First-principles data

Compound; Case; Method; Remark; Result
bare monoclinic HfO2(001); "O atom (in OH; bonded to H, and to 2 Hf of the surface) of reacted acetic acid (split into C2H3O (on Hf and O) and OH (on Hf)), coverage 0.95 per nm²"; HSE06 ΔSCF on r2SCAN+rVV10 geometries; "not checked against measurements; the surface is metastable, as it has a lower form; other products may be lower"; XPS chemical shift of O 1s vs. O bonded to H and C in the free AcOH molecule -3.03 eV
a-SiO2 with 4.1 F atoms/nm²; etch step (*O)2SiF2 + HF(g) + HF(g) → (*O)SiF3 + *OH + HF(g) (HF breaking the Si-O back bond, with a second HF as the proton's relay), at the Si that starts bonded to F at 1.56, F at 1.58, O at 1.60 and O at 1.61 Å, whose 1.61 Å bond breaks, 1.45 nm² cell; transition-state theory on HSE06-D3(BJ)//r2SCAN+rVV10 with a ωB97M-V cluster correction; "r2SCAN+rVV10 missed its lab check on barriers; a lower adsorbed state, with the proton already passed, may exist; one patch of a glass that a learned potential made; one site of one small amorphous model; the surface is metastable, as it has a lower form"; "log10(k/s⁻¹) for barrier crossing from the adsorbed state at 25 °C 0.1; log10(k/s⁻¹) for barrier crossing from the adsorbed state at 250 °C 5.0; log10(k/s⁻¹) for barrier crossing from the adsorbed state at 600 °C 7.6"
Cl/Si0.5Ge0.5(100)-(2×1) with two Cl per dimer (one on each atom); band of the Ge-Cl stretch of Cl bonded to Ge (4 modes per cell), 1.2 nm² cell; PBEsol; "not checked against measurements; one random arrangement of the alloy"; out-of-plane IR intensity per cell 21 km/mol
the reaction cyclo[CCCHCHCHCH]* → CCHCHCHCHC* on Si-terminated TiSi(210) (axes b < c < a); -; rev-vdW-DF2; -; "transition-state C–C bond length for the bond being broken 1.90 Å; absolute value of the transition-state imaginary frequency, frozen slab 389 cm^-1; total net Bader charge of the adsorbed species in the TS geometry -1.81 e; zero-point energy correction to the forward activation energy -0.11 eV"
slab model of the tetragonal Hf0.5Zr0.5O2 (101) surface (P42/nmc, free-standing, 5 cation layers); indexed on a 3.6 × 3.6 × 5.2 Å cell, Hf and Zr in alternate planes, at +1.5% biaxial strain, bare; r2SCAN+rVV10; "not checked against measurements; it may have no barrier to the lower form; only metastable; the k-mesh can miss a band edge"; "IE (positive polar face) 7.04 eV; ionization energy of the negative polar surface 7.11 eV; EA of the positively polarized surface 2.68 eV; P− surface electron affinity 2.75 eV; computed band gap (counting any surface states) 4.4 eV"
amorphous mixed oxide of indium, gallium and zinc in the atomic proportions 10:1:1; "In atom (neighbours O at 2.15, 2.16, 2.18, 2.22 and 2.61 Å; H at 1.90 Å; nearest metal In at 3.06 Å; 1.9 Å from the defect) at an O vacancy holding one H (charge +1; as H on metal; the missing O was bonded to 3 In; nearest metals In at 2.1 Å, In at 2.3 Å, In at 2.4 Å, In at 2.9 Å and Zn at 3.2 Å)"; r2SCAN ΔSCF; "not checked against measurements; a learned potential made the glass; without the cell's charged background, about 0.2 eV higher per unit of positive charge"; In 3d chemical shift in binding energy, referenced to the average of all In sites in the defect-free film 0.64 eV
cassiterite (SnO2); Mg_Sn center, charge -1, spin 1/2, about Cs symmetry, nucleus: O with 2 Sn at 2.14 to 2.17 Å and 1 Mg at 2.20 Å, with the most spin; r2SCAN on HSE06 geometries; -; "CQ(¹⁷O) -10.3 MHz; atomic spin population (Voronoi partitioning) 0.729 electrons"
amorphous mixed oxide of indium, gallium and zinc in the atomic proportions 1:1:4; "O atom (bonded to 4 Zn; 4.00 Å from the defect) at interstitial H (charge -1; as a hydroxyl; nearest metals Zn at 2.5 Å, In at 2.5 Å, Zn at 2.6 Å, Zn at 2.6 Å and In at 2.7 Å)"; r2SCAN; "such values missed their lab check; a learned potential made the glass; it may ionize in a larger cell; metals trap two of the electrons, and in HSE06 such forms are almost never as stable as charge +1; includes a lasting rearrangement of the glass; the sign means little, as η is near 1"; "¹⁷O quadrupolar coupling constant C_Q -2.32 MHz; asymmetry parameter η of the electric field gradient tensor 0.94"
product complex of the gas-phase protolysis Rh(Me-amd)(CO)2 + HI → RhI(CO)2 + HMe-amd; "singlet; HMe-amd: N,N'-dimethylacetamidine, Me-amd: N,N'-dimethylacetamidinate"; ωB97X-D3(BJ); -; "length of the Rh–N bond that is cleaved in the reaction 2.09 Å; rhodium-nitrogen bond order from Mayer analysis for the bond that the reaction breaks 0.37; length of the H–I bond that is cleaved in the reaction 3.17 Å; hydrogen-iodine bond order from Mayer analysis for the bond that the reaction breaks 0.00; Rh-I internuclear distance for the bond formed in going from reactants to products 2.62 Å; Rh-I Mayer bond order (bond formed by the reaction) 0.81"
the reaction CH3CH2OH* → CH3CH2O* + H* on Rh(111) precovered with 9.9 CO per nm²; 1.01 nm² cell; rev-vdW-DF2; this method missed its lab check on clean surfaces' barriers; "reaction barrier measured from the adsorbed reactant 1.32 eV; transition-state energy relative to the separately adsorbed products 0.80 eV; transition-state energy relative to the gas-phase reactant 0.56 eV; transition-state energy relative to that on the clean surface, both referenced to the gas phase 0.51 eV"
surface vacancy on fcc Ir(210); in a larger cell of 180 sites, ideal cut; RPBE; "not checked against measurements; this ideal face wouldn't be stable in equilibrium"; E_form vs. bulk -0.22 eV
Cu_In in free-standing monolayer InSe; -; rev-vdW-DF2; -; stable defect charge q (EF = midgap) 0.00 e
AlN(0001), with NH2 on three in four of the top Al atoms and NH3 on the rest; reaction N-H* + HfI4 → N-HfI3* + HI, 1.00 nm² cell, gas at 10 Pa; transition-state theory on HSE06-D3(BJ)//r2SCAN+rVV10; "r2SCAN+rVV10 missed its lab check on sticking probabilities; the polar slab has an unscreened field"; "Arrhenius activation energy at 250 °C, relative to the adsorbed state 0.43 eV; log k (base 10, k in s⁻¹) for the surface reaction from the adsorbed state at 250 °C 8.6; log10 of the fraction of impinging molecules that react at 250 °C 0.0"
substitutional Al on the Ru site at the Σ3 (111)[1-10] symmetric tilt grain boundary of CsCl-type RuAl; one antisite atom per 0.62 nm²; PBEsol; not checked against measurements; E_seg,min (from a substitutional site in bulk RuAl, negative if bound) -0.64 eV
one additional O atom incorporated in an amorphous Ta50N32O18 matrix; mean over cells, no tunneling; r2SCAN + harmonic transition-state theory; "not checked against measurements; the chain of hops may not join up in DFT; exchange with the host's own atoms wasn't searched, and may be easier; for H in metallic glasses such barriers are mostly above the measured ones; a learned potential made the glass; may be off by several orders of magnitude"; "log₁₀ D (D in m²/s) at 25 °C -47.7; log₁₀ D (D in m²/s) at 100 °C -39.4; log₁₀ D (D in m²/s) at 400 °C -24.8"
vacancy on the Mo sublattice paired with a neighbouring H adatom in free-standing monolayer 2H-MoS2; -; rev-vdW-DF2; "a lower bound, as the guest's own compounds aren't counted; not checked against measurements"; "defect formation energy in the neutral charge state, Mo-rich limit, H2 gas as the H reservoir 6.55 eV; defect formation energy in the neutral charge state, S-rich limit, H2 gas as the H reservoir 3.88 eV"
dissociative electron capture by gaseous MoCl5(NCO) to give MoCl4(NCO)⁻ and atomic chlorine; -; r2SCAN-D4//ωB97X-D3(BJ); not checked against measurements; thermochemical threshold at 0 K -2.07 eV
incoming N atom adsorbed on Mo(110) with 16.9 Si per nm² already on the surface; 1.12 nm² cell; r2SCAN+rVV10//rev-vdW-DF2; the same calculation in rev-vdW-DF2 missed its lab check on clean surfaces; "E_form using NH3 gas and H2 gas as references 0.05 eV; adsorption energy difference from the bare surface (positive if weaker) 1.00 eV"
HBr-modified Si(100) (0.8 HBr nm⁻² added to the bare p(2×2) buckled-dimer surface); recoil ejection of Br from the surface, kick along the outward normal to the Br atom, which has 1 Br-Si bond to the surface and is outermost, 1.18 nm² cell at 0 K, one trajectory after a recoil of 4.988 eV; r2SCAN molecular dynamics; -; "potential energy change ΔV at 16.19 fs along the trajectory 0.77 eV; potential energy change ΔV at 33.79 fs along the trajectory 1.71 eV; potential energy change ΔV at 53.59 fs along the trajectory 2.60 eV; potential energy change ΔV at 77.79 fs along the trajectory 3.33 eV; potential energy change ΔV at 106.39 fs along the trajectory 3.75 eV; potential energy change ΔV at 141.59 fs along the trajectory 4.01 eV"
gaseous RuH2Cl2⁺; quartet, rearranged, cation of: dichlorodihydridoruthenium; ωB97X-D3(BJ); -; "minimum Hirshfeld spin population on any H atom -0.03; highest Hirshfeld-partitioned spin population at a single H center 0.01; minimum Hirshfeld spin population on any Cl atom 0.06; highest Hirshfeld-partitioned spin population at a single Cl center 0.42"
amorphous mixed oxide of indium, gallium and zinc in the atomic proportions 1:3:2; "Zn atom (bonded to 4 O; to 3 O without the defect; 3.20 Å from the defect) at an O vacancy (charge +2; the missing O was bonded to 3 Ga; nearest metals Ga at 2.3 Å, Ga at 2.6 Å, Ga at 2.8 Å, Ga at 2.8 Å and Zn at 2.9 Å)"; r2SCAN; "such values missed their lab check; a learned potential made the glass"; "⁶⁷Zn quadrupolar coupling constant C_Q 37.6 MHz; asymmetry parameter η of the electric field gradient tensor 0.35"
the gas-phase dissociative electron attachment e⁻ + SiH2(vinyl) → SiH2⁻ + C2H3; -; PBE0-D3(BJ)//ωB97X-D3(BJ); not checked against measurements; thermochemical threshold at 0 K 2.11 eV
isolated system of one neutral carbon atom and one neutral titanium atom; lowest electronic state found, positive if the Ti end is positive; scalar-relativistic r2SCAN; -; "dipole moment at R = 0.35 Å 1.79 D; dipole moment at R = 0.4 Å 1.01 D; dipole moment at R = 0.45 Å 0.40 D; dipole moment at R = 0.5 Å 0.20 D; dipole moment at R = 0.6 Å -3.15 D; dipole moment at R = 0.7 Å -3.08 D"
wurtzite-structure AlN containing 8.33 at.% magnesium and 8.33 at.% zirconium relative to total cations; (0001) film at -2% biaxial strain, one quasi-random Al40Mg4Zr4N48 cell; r2SCAN+rVV10; not checked against measurements; longitudinal sound velocity v33^D 10.30 km s⁻¹